Calculated properties

Task: estimate the PET-MAD-S 1.6 (machine-learned potential) result for rhombohedral PdAu [R-3m] (+2.25% (10-10) biaxial strain, out-of-plane dimension fixed).
Answer: strain energy 14.95 meV per atom and average in-plane stress (tensile positive) 6.166 GPa